Simulation summary

- lithium plutonium chloride Li3PuCl7 [Cm]: r2SCAN+rVV10 spontaneous magnetization 0.18 T
- cadmium plutonium oxide CdPu4O12 [C2/m]: r2SCAN+U spontaneous magnetization 0.42 T
- Pd-Pt-Au compound Pd5Pt2Au2 [P-1]: DFT (r2SCAN) spontaneous magnetization 0.17 T, DOS spin polarization at EF -42 %
- RbNpO2(NO3)3 [R-3c]: r2SCAN+U spontaneous magnetization 0.049 T
- potassium neptunium plutonium selenide K2NpPuSe4 [P2/m]: r2SCAN+rVV10 spontaneous magnetization 0.44 T
- copper niobium sulfide Cu2Nb3S6 [P3m1]: r2SCAN+rVV10 spontaneous magnetization 0.009 T, DOS spin polarization at EF -8 %
- Sc-Co-Cu-Ga compound Sc4CoCu2Ga [R-3m]: DFT (r2SCAN) spontaneous magnetization 0.006 T, DOS spin polarization at EF -16 %
- Mn-Fe-Ir-Ga compound MnFeIr4Ga2 [P4/mmm]: DFT (r2SCAN) spontaneous magnetization 0.96 T, DOS spin polarization at EF 81 %